oxammite (C2H10N2O5), (100) plane strained biaxially by +1.6%
functional: HSE06+D3
calculated lowest direct bandgap: 5.142 eV
elastic strain energy: 0.498 meV per atom
mean in-plane stress σ∥ (positive = tensile): 0.975 GPa

C6H8I4Hg2N2 [P-1, #2], external pressure of 2 GPa
functional: HSE06+D3
calculated lowest direct bandgap: 2.976 eV

C2H7N3S2 [P-1, #2]
functional: HSE06+D3(BJ)
calculated lowest direct bandgap: 2.584 eV

C5H11NO5 [Cc, #9]
functional: HSE06+D3
calculated lowest direct bandgap: 7.065 eV

potassium zinc indium chloride KZnInCl6 [P312, #149]
functional: hybrid DFT (HSE06)
calculated lowest direct bandgap: 5.256 eV
orientationally averaged effective hole mass (harmonic average): 1.972 m0

HfZrTiS6 [Cm]
functional: HSE06+D3(BJ)
calculated lowest direct bandgap: 1.342 eV

C5H5BrClN [Pca21], at 1 GPa
functional: DFT (r2SCAN)
calculated lowest direct bandgap: 3.075 eV

C8H10 [P2_1/c, #14], external pressure of 4 GPa
functional: rVV10
calculated lowest direct bandgap: 3.819 eV

Au3 K1 Li1 Na1 P2 [R3m, #160]
functional: vdW-DF-cx
remark: doubtful: the gap is so narrow that the bands may be crossed or inverted
calculated lowest direct bandgap: 0.365 eV

ordered In0.8Ga0.2P0.6As0.4 [Imm2, #44], (001) plane strained biaxially by +1%
functional: DFT (LDA)
remark: doubtful: the gap is so narrow that the bands may be crossed or inverted
calculated lowest direct bandgap: 0.123 eV

ordered In0.75Ga0.25Te0.5Se0.5 [R3m, #160], ε_biax = +2.4% in the (0001) plane, all other strains zero
functional: rev-vdW-DF2
calculated lowest direct bandgap: 0.223 eV

C6H10Br2HgN2S4 [P-1, #2]
functional: DFT (r2SCAN)
calculated lowest direct bandgap: 3.268 eV

As5 Ga1 Se6 Te3 [P3m1, #156], (0001) plane strained biaxially by -1.5%
functional: evGW0@r2SCAN
calculated lowest direct bandgap: 0.805 eV

Bi1 Cs1 Ge1 I6 [P312, #149]
functional: DFT (PBEsol)
calculated lowest direct bandgap: 2.429 eV

Br1 Li1 O2 [P4_2/ncm, #138], (001) plane strained biaxially by +2.4%
functional: DFT (LDA)
remark: doubtful: it relaxed to a cell whose proportions differ from the given one's by over 8%
calculated lowest direct bandgap: 1.373 eV

MoPt2Se5Te [Cm], -0.75% uniaxial strain along [010]
functional: PBE0
remark: doubtful
calculated lowest direct bandgap: 1.041 eV